Calculated properties

Compound  Symmetry  System  Theory  Remark  Result
peroxide O-O bond arising from self-trapping of holes (net charge +2) in amorphous In-Ga-Zn-O with [In]:[Ga]:[Zn] = 4:1:1  -  within a few Å of a VBM O site (initial bond lengths: O–Zn 1.98 Å, O–In 2.05 and 2.13 Å), EF = E_CBM, vs. defect-free film  DD-PBE0  a learned potential made the glass; not checked against measurements, and a related check on crystals missed; one site in one model  formation energy in charge state +2 3.10 eV
hydrogenated amorphous silicon carbonitride (SiCN:H) with 39% H (modelled as Si36N22C28H54)  -  one He atom, at one cell's bottleneck, centred 1.88 Å from the nearest atom of the undisturbed glass, closest contact He to H 2.17 Å, at the transition state  r2SCAN+rVV10  the glass is a bond-switching model  highest harmonic vibrational wavenumber of the guest in the rigid glass 300 1/cm; 2nd highest harmonic frequency of the guest (host atoms fixed) 180 1/cm
Mo(CO)₆ on the unhydroxylated, clean rutile TiO₂(110) slab  -  molecularly adsorbed at 0.87 per nm²  r2SCAN+rVV10  -  shortest O(adsorbate)-Ti(surface) bond length 2.55 Å; largest change in molybdenum-carbon bond length on adsorption 0.015 Å
P63mc phase of ZnO incorporating 2.6×10²¹ Sn atoms per cm³ in place of 6.25% of its Zn atoms  -  periodically repeated neutral dopants, lattice constants fixed at the undoped r2SCAN values, no SOC  LAK on r2SCAN geometries  not checked against measurements  VBM shift upon doping, with host-core alignment 0.073 eV; spectral weight PKm(k) of the valence band edge state 74 %; tin character of the valence band edge 0.0 %
the first transition state in the aqueous cleavage of the Sn-O bond of Sn(OH)3-OIn(OH)2(H2O) (a cluster model of an oxide of In, Ga, Zn or Sn, such as IGZO or ITO) by oxalic acid  -  3 further explicit waters, etchant at 1 mol/L, a path on which the metal first binds the new group; at this point: Sn-O forms  B3LYP-D4/C-PCM  the vibrations don't confirm a saddle  Sn–O distance to the leaving group 2.075 Å; magnitude of the imaginary frequency ν‡ 28 1/cm; r(Sn–O, forming) 3.472 Å; ∠(forming bond, bond to LG) 159 deg
alpha-quartz SiO₂  -  silicon–oxygen divacancy (Va_Si–Va_O), net spin moment: 0 μB for charge +2, 1 μB for charge +1, metastable defect configuration for charge +2  HISS  a lower electronic state was found; it has rearranged away from the named sites; one charge is never the lowest (negative U); an unsure charge correction; the carrier changes its orbital on the way; one vibration describes it poorly; from an extrapolated curve; such barriers missed their lab check, and real ones can be far lower  classical thermal barrier for hole capture from the 1D configuration-coordinate model, starting charge state +1 1.38 eV; nonradiative hole capture barrier in the Marcus approximation, charge state +1 before capture 0.38 eV
CH₃C(CH₂)C(CH₃)CH₂O/Ru(101̄5) adsorption system  -  -  r2SCAN+rVV10//rev-vdW-DF2  the same calculation in rev-vdW-DF2 missed its lab check  formation energy taking CH₄(g), H₂O(g) and H₂(g) as reference states 3.50 eV
Nb_Hf in the Ru(0001)/a-HfO₂/Ru(0001) stack  -  d = 2.5 Å from the electrode's outermost plane, interface 1, 5 O + 3 Ru coordination, 10.5×10¹³ cm^-2  PBEsol  one site in one model; not checked against measurements  formation energy at the electrode's Fermi level (against bcc Nb and hcp Hf) 2.30 eV
inward diffusive transport of hydrogen at the stepped (321)-oriented Mo surface  -  1.8 H atoms per nm², from the lowest-energy site up to 2.15 Å below the surface to the lowest-energy site 2.15–4.3 Å below it, without tunneling  rev-vdW-DF2 + harmonic transition-state theory  -  log₁₀(k/s⁻¹) at 200 °C 10.9; log₁₀(k/s⁻¹) at 300 °C 11.4; log₁₀(k/s⁻¹) at 400 °C 11.7
SnTaS₂  P6₃/mmc, #194  crystal structure from r2SCAN  PBEsol  -  ρ₀λ product along a (constant mean free path approximation) 19.4 ×10⁻¹⁶ Ω m²; ρ₀λ product along c (constant mean free path approximation) 61.7 ×10⁻¹⁶ Ω m²; resistivity-mean free path product ρλ in the constant-λ approximation (from the orientationally averaged conductivity) 25.2 ×10⁻¹⁶ Ω m²
one H sitting in an O vacancy of amorphous In-Ga oxide having In:Ga = 1:2  -  average over sites  r2SCAN + transition-state theory  a learned potential made the glass; not checked against measurements  common logarithm of the jump frequency in s⁻¹, lowest-barrier step from H on a metal to a hydroxyl group, charge +1, 100 °C -1.7; common logarithm of the jump frequency in s⁻¹, lowest-barrier step from H on a metal to a hydroxyl group, charge +1, 250 °C 2.6; common logarithm of the jump frequency in s⁻¹, lowest-barrier step from H on a metal to a hydroxyl group, charge +1, 400 °C 5.0
isolated neutral La–Bi diatomic system  -  lowest state found, E(AB) − E(A) − E(B)  scalar-relativistic ωB97M-V  not checked against measurements; lacks spin-orbit coupling, which matters here  energy relative to the separated atoms at R = 1.2 Å 176.2 eV; energy relative to the separated atoms at R = 1.3 Å 121.4 eV; energy relative to the separated atoms at R = 1.4 Å 84.72 eV; energy relative to the separated atoms at R = 1.5 Å 59.39 eV; energy relative to the separated atoms at R = 1.6 Å 41.61 eV; energy relative to the separated atoms at R = 1.8 Å 19.68 eV